Computed values

Calculations on Sc2GeSb in R-3m (on the lattice of Sc2SnSb) with DFT (r2SCAN) yield a mean nearest-neighbour distance of 2.903 Å and an average distance from the Ge site to its 6 nearest neighbors of 2.854 Å. With DFT (r2SCAN), we obtain for Zr2MoAu in P4/mmm, #123 (applied [100]–[001] shear of +1.5%) a mean nearest-neighbour distance of 2.877 Å, a minimum first-shell distance around Zr of 2.846 Å and a d_max from Zr to its first coordination shell of 3.480 Å. Calculations on Bi2OS2 in P4/nmm (+2.25% shear strain between [001] and [100]) with HSE06+D3 yield a mean nearest-neighbour distance of 2.473 Å, a minimum first-shell distance around O of 2.321 Å and a d_max from O to its first coordination shell of 2.333 Å. With DFT (r2SCAN), we obtain for Ga3Al5As4Bi4 in R3m, #160 (at the lattice parameters of Ga3Al5As4Sb4) a mean nearest-neighbour distance of 2.518 Å and an average distance from the Bi site to its 4 nearest neighbors of 2.646 Å. Calculations on In5Ge in Cmmm, #65 (at the lattice parameters of In5Sn) with DFT (r2SCAN) yield a mean nearest-neighbour distance of 3.202 Å and an average distance from the Ge site to its 12 nearest neighbors of 3.302 Å. With DFT-PBEsol, we obtain for Rb2Li2SeTe in P4mm (on the lattice of K2Li2SeTe) a mean nearest-neighbour distance of 2.906 Å and an avg. 1NN shell distance (Rb site) of 3.573 Å. Calculations on molybdenum diarsenide (MoAs2) in C2/m, #12 (+4.5% axial strain along [001] at fixed cross-section) with DFT (r2SCAN) yield a mean nearest-neighbour distance of 2.559 Å, a minimum first-shell distance around Mo of 2.601 Å and a d_max from Mo to its first coordination shell of 3.326 Å. Calculations on Al3N2P in P3m1, #156 (applied [0001]–[11-20] shear of +1.5%) with DFT (r2SCAN) yield a mean nearest-neighbour distance of 1.963 Å, a minimum first-shell distance around N of 1.887 Å and a d_max from N to its first coordination shell of 1.996 Å. Calculations on PtRuAl2 in Fm-3m (on the lattice of PtNiAl2) with DFT (r2SCAN) yield a mean nearest-neighbour distance of 2.575 Å and an average distance from the Ru site to its 8 nearest neighbors of 2.575 Å. Calculations on TiTaMnNi in F-43m, #216 (biaxially strained by +1% in the (001) plane, cell otherwise fixed) with DFT (r2SCAN) yield a mean nearest-neighbour distance of 2.627 Å, a minimum first-shell distance around Ti of 2.627 Å and a d_max from Ti to its first coordination shell of 2.627 Å. Calculations on HfSiCSn in R3m, #160 (at the lattice parameters of GeSiCSn) with DFT (r2SCAN) yield a mean nearest-neighbour distance of 2.080 Å and an average distance from the Hf site to its 4 nearest neighbors of 2.523 Å. With DFT (r2SCAN), we obtain for MnGa in P213, #198 (at the lattice parameters of MnSi) a mean nearest-neighbour distance of 2.414 Å and an average distance from the Ga site to its 13 nearest neighbors of 2.614 Å. With DFT-PBEsol, we obtain for InGaBP3 in P3m1, #156 (-3% axial strain along [0001] at fixed cross-section) a mean nearest-neighbour distance of 2.174 Å, a minimum first-shell distance around B of 1.913 Å and a d_max from B to its first coordination shell of 1.913 Å. With DFT (r2SCAN), we obtain for γ-Ge2SiN4 (biaxially strained by +3% in the (111) plane, cell otherwise fixed) a mean nearest-neighbour distance of 1.885 Å, a minimum first-shell distance around Ge of 2.020 Å and a d_max from Ge to its first coordination shell of 2.024 Å. With DFT (r2SCAN), we obtain for YNi2Al in P4/mmm, #123 (at the lattice parameters of ScNi2Al) a mean nearest-neighbour distance of 2.534 Å and an average distance from the Y site to its 14 nearest neighbors of 2.882 Å. Calculations on lithium peroxide (LiO) in P42/mnm, #136 (biaxially strained by -3% in the (001) plane, cell otherwise fixed) with hybrid DFT (HSE06) yield a mean nearest-neighbour distance of 1.682 Å, a minimum first-shell distance around O of 1.486 Å and a d_max from O to its first coordination shell of 1.486 Å. Calculations on ScCu2Ga4 in R-3m, #166 (at the lattice parameters of ScIr2Ga4) with DFT (r2SCAN) yield a mean nearest-neighbour distance of 2.530 Å and an average distance from the Cu site to its 11 nearest neighbors of 2.748 Å. With DFT (r2SCAN), we obtain for AuAg2Zn in P4/mmm, #123 a mean nearest-neighbour distance of 2.824 Å, a length of lattice vector a of 3.994 Å, a cell parameter along the c axis of 4.139 Å and an average distance from the Ag site to its 12 nearest neighbors of 2.859 Å. Calculations on In2Al3P3As2 in R3m (on the lattice of In2Ga3P3As2) with DFT (r2SCAN) yield a mean nearest-neighbour distance of 2.431 Å and an average distance from the Al site to its 4 nearest neighbors of 2.433 Å. With DFT (r2SCAN), we obtain for BaMnGe in P4/nmm, #129 (biaxially strained by -2% in the (100) plane) a mean nearest-neighbour distance of 2.856 Å, a minimum first-shell distance around Ba of 3.410 Å, a d_max from Ba to its first coordination shell of 3.660 Å and a (100) out-of-plane strain of 0.083 %. Calculations on hcp aluminum (applied [1-100]–[0001] shear of +2.4%) with DFT (r2SCAN) yield a mean nearest-neighbour distance of 2.804 Å, a minimum first-shell distance around Al of 2.804 Å and a d_max from Al to its first coordination shell of 2.868 Å. Calculations on hexagonal gallium(II) telluride (applied [11-20]–[1-100] shear of +5.4%) with r2SCAN+D3(BJ) yield a mean nearest-neighbour distance of 2.536 Å, a minimum first-shell distance around Te of 2.646 Å and a d_max from Te to its first coordination shell of 2.683 Å. Calculations on D03 Fe3Ga (applied [001]–[110] shear of +4.5%) with DFT (r2SCAN) yield a mean nearest-neighbour distance of 2.454 Å, a minimum first-shell distance around Fe of 2.453 Å and a d_max from Fe to its first coordination shell of 2.566 Å. Calculations on Ge4As7N in R3, #146 (at the lattice parameters of Si4As7N) with DFT (r2SCAN) yield a mean nearest-neighbour distance of 2.223 Å and an avg. 1NN shell distance (Ge site) of 2.348 Å. With DFT (r2SCAN), we obtain for CuPt4 in I4/m, #87 (biaxially strained by +1.6% in the (001) plane, cell otherwise fixed) a mean nearest-neighbour distance of 2.724 Å, a minimum first-shell distance around Cu of 2.754 Å and a d_max from Cu to its first coordination shell of 2.775 Å. Calculations on LiTlZrF6 in P312 (on the lattice of LiTlTiF6) with DFT (r2SCAN) yield a mean nearest-neighbour distance of 2.060 Å and an average distance from the Zr site to its 6 nearest neighbors of 2.007 Å. Calculations on SiGe in Pmma, #51 (biaxially strained by +4.5% in the (010) plane, cell otherwise fixed) with DFT (r2SCAN) yield a mean nearest-neighbour distance of 2.452 Å, a minimum first-shell distance around Si of 2.452 Å and a d_max from Si to its first coordination shell of 2.462 Å. Calculations on rock-salt niobium(IV) carbide (biaxially strained by +2% in the (110) plane, cell otherwise fixed) with DFT (r2SCAN) yield a mean nearest-neighbour distance of 2.263 Å, a minimum first-shell distance around C of 2.263 Å and a d_max from C to its first coordination shell of 2.286 Å. With DFT (r2SCAN), we obtain for TiAuAl in F-43m, #216 (at the lattice parameters of HfAuAl) a mean nearest-neighbour distance of 2.701 Å and an average distance from the Ti site to its 4 nearest neighbors of 2.701 Å. With DFT (r2SCAN), we obtain for KNaGa2Si2 in P4mm, #99 (at the lattice parameters of KNaAl2Si2) a mean nearest-neighbour distance of 2.781 Å and an average distance from the Ga site to its 4 nearest neighbors of 2.581 Å. Calculations on Hf2SnAs3 in P-4m2, #115 (at the lattice parameters of Hf2GeAs3) with DFT (r2SCAN) yield a mean nearest-neighbour distance of 2.698 Å and an average distance from the Sn site to its 8 nearest neighbors of 2.779 Å. Calculations on Hg2Zn3SSe4 in R3m, #160 (biaxially strained by +3.6% in the (11-20) plane, cell otherwise fixed) with DFT (r2SCAN) yield a mean nearest-neighbour distance of 2.532 Å, a minimum first-shell distance around S of 2.372 Å and a d_max from S to its first coordination shell of 2.609 Å.